DFT results

Calculations on a Zn atom (bonded to 4 O at 1.90 to 1.99 Å) (the higher in coupling of 2 such) in amorphous indium zinc oxide with an atomic In:Zn ratio of 1:2 (no defects, quench #5) with LAK on r2SCAN geometries (remark: such values missed their lab check; a learned potential made the glass) yield a ⁶⁷Zn quadrupolar coupling constant C_Q of 14.2 MHz.
Calculations on a Zn atom (bonded to 4 O; 3.71 Å from the defect) at an O vacancy (charge +2; the missing O was bonded to 2 In and 2 Zn; nearest metals In at 2.2 Å, Zn at 2.2 Å, In at 2.4 Å, Zn at 2.5 Å and Zn at 3.2 Å) in amorphous indium zinc oxide with an atomic In:Zn ratio of 1:5 with HSE06 on r2SCAN geometries (remark: such values missed their lab check; a learned potential made the glass; the structure isn't a minimum in HSE06) yield a ⁶⁷Zn quadrupolar coupling constant C_Q of 24.2 MHz.
Calculations on a Zn atom (with a share of the trapped electrons; neighbours O at 1.89, 1.97 and 2.18 Å; nearest metal Zn at 2.40 Å; 2.2 Å from the defect) at an O vacancy holding one H (charge -1; as H on metal; the missing O was bonded to 1 Ga and 3 Zn; nearest metals Zn at 1.6 Å, Zn at 2.2 Å, Zn at 2.2 Å, Ga at 2.3 Å and Zn at 3.3 Å) in amorphous gallium zinc oxide with an atomic Ga:Zn ratio of 1:5 with LAK on r2SCAN geometries (remark: such values missed their lab check; a learned potential made the glass; it may ionize in a larger cell; metals trap two of the electrons, and in HSE06 such forms are almost never as stable as charge +1) yield a ⁶⁷Zn quadrupolar coupling constant C_Q of 33.0 MHz and an EFG asymmetry parameter η of 0.60.
With r2SCAN, we obtain for a Zn atom (with a share of the trapped electrons; neighbours O at 1.94, 1.98 and 2.00 Å; nearest metal Zn at 2.50 Å; 1.76 Å from the defect) at an O vacancy with one H 3.9 Å away (charge -1; as H on metal; the missing O was bonded to 4 Zn; the metals nearest to the vacant site are Zn at 1.6 Å, Zn at 1.8 Å, Zn at 1.9 Å, Zn at 2.1 Å and Zn at 2.9 Å) in amorphous gallium zinc oxide with an atomic Ga:Zn ratio of 1:2 (remark: such values missed their lab check; a learned potential made the glass; it may ionize in a larger cell; metals trap two of the electrons, and in HSE06 such forms are almost never as stable as charge +1) a ⁶⁷Zn quadrupolar coupling constant C_Q of 13.1 MHz and an EFG asymmetry parameter η of 0.44.